Computed values

formula	symmetry	theory	ratio of bulk modulus to shear modulus	P-wave velocity V_P [km s⁻¹]	transverse elastic wave velocity v_t [km s⁻¹]	Debye sound velocity v_D [km s⁻¹]	Debye temperature (Θ_D) [K]	theoretical minimum κ_L [W m-1 K-1]
Sr2BaTe3	#164	r2SCAN+rVV10	1.64	3.59	2.08	2.31	203	0.38